Simulation summary

| compound | space group | functional | result |
|---|---|---|---|
| Cu2CdGeSeSTe2 | Cm | r2SCAN | average distance from Se to its 4 nearest neighbors 2.524 angstrom; average distance from S to its 4 nearest neighbors 2.374 angstrom |
| CuGaSeS | Cc | r2SCAN | average distance from Se to its 4 nearest neighbors 2.423 angstrom; average distance from S to its 4 nearest neighbors 2.294 angstrom |
| MgZnSeS | Cc | r2SCAN | average distance from Se to its 4 nearest neighbors 2.509 angstrom; average distance from S to its 4 nearest neighbors 2.401 angstrom |
| Cu2HgSnTe2Se2 | Fmm2 | r2SCAN | average distance from Se to its 4 nearest neighbors 2.561 angstrom |
| Sc2SnSeS3 | Cm | r2SCAN | average distance from Se to its 4 nearest neighbors 2.834 angstrom; average distance from S to its 4 nearest neighbors 2.669 angstrom |
| Mg4ZnS2TeSe2 | Cm | r2SCAN | average distance from Se to its 4 nearest neighbors 2.553 angstrom; average distance from Te to its 4 nearest neighbors 2.748 angstrom |
| Mg4ZnS2Te2Se | Cm | r2SCAN | average distance from Se to its 4 nearest neighbors 2.582 angstrom; average distance from Te to its 4 nearest neighbors 2.733 angstrom |
| In2LuAlSe5S | P1 | r2SCAN | average distance from Se to its 4 nearest neighbors 2.728 angstrom |
| MgCu2GeTe3Se | Cm | r2SCAN | average distance from Se to its 4 nearest neighbors 2.473 angstrom; average distance from Te to its 4 nearest neighbors 2.644 angstrom |
| Cu2CdSiS2Se2 | C2 | HSE06 | average distance from Se to its 4 nearest neighbors 2.466 angstrom |
| CdZn2Se2S | Cc | HSE06 | average distance from Se to its 4 nearest neighbors 2.518 angstrom; average distance from S to its 4 nearest neighbors 2.448 angstrom |
| Cd2SeS | Cmmm | r2SCAN | average distance from Se to its 4 nearest neighbors 2.655 angstrom |
| CuAlSeS | Cm | r2SCAN | average distance from Se to its 4 nearest neighbors 2.407 angstrom; average distance from S to its 4 nearest neighbors 2.315 angstrom |
| Y4TeSe3F4 | Cm | r2SCAN | average distance from Se to its 4 nearest neighbors 2.854 angstrom; average distance from Te to its 4 nearest neighbors 3.009 angstrom |
| CdZn5STe2Se3 | Cm | HSE06 | average distance from Se to its 4 nearest neighbors 2.517 angstrom; average distance from Te to its 4 nearest neighbors 2.669 angstrom |
| MgBe2ZnSe3S | Cm | r2SCAN | average distance from Se to its 4 nearest neighbors 2.373 angstrom; average distance from S to its 4 nearest neighbors 2.285 angstrom |
| AgHg2GaSeS3 | Cm | r2SCAN | average distance from Se to its 4 nearest neighbors 2.602 angstrom; average distance from S to its 4 nearest neighbors 2.499 angstrom |
| Cd3Ga3Sb3Se2S | Cm | HSE06 | average distance from Se to its 4 nearest neighbors 2.640 angstrom; average distance from S to its 4 nearest neighbors 2.541 angstrom |
| CdZn5STe4Se | Cm | HSE06 | average distance from Se to its 4 nearest neighbors 2.515 angstrom; average distance from Te to its 4 nearest neighbors 2.687 angstrom |
| Mg5Se2STe2 | Cm | r2SCAN | average distance from Se to its 4 nearest neighbors 2.591 angstrom; average distance from S to its 4 nearest neighbors 2.495 angstrom |
| Cu2Al2SeS3 | C2 | HSE06 | average distance from Se to its 4 nearest neighbors 2.417 angstrom; average distance from S to its 4 nearest neighbors 2.302 angstrom |
| Ag2Al2SeS3 | C2 | r2SCAN | average distance from Se to its 4 nearest neighbors 2.529 angstrom; average distance from S to its 4 nearest neighbors 2.411 angstrom |
| Cd2Hg2Se3Te | Pm | r2SCAN | average distance from Se to its 4 nearest neighbors 2.681 angstrom |
| Zn7Se2S4Te | Cm | HSE06 | average distance from Se to its 4 nearest neighbors 2.460 angstrom; average distance from S to its 4 nearest neighbors 2.372 angstrom |
| Cd5ZnSeS3Te2 | Cm | HSE06 | average distance from Se to its 4 nearest neighbors 2.668 angstrom; average distance from S to its 4 nearest neighbors 2.557 angstrom |
| Cd6SeS3Te2 | C2 | HSE06 | average distance from Se to its 4 nearest neighbors 2.670 angstrom; average distance from S to its 4 nearest neighbors 2.579 angstrom |
| MgHgZn2Te3Se | Cm | r2SCAN | average distance from Se to its 4 nearest neighbors 2.572 angstrom; average distance from Te to its 4 nearest neighbors 2.729 angstrom |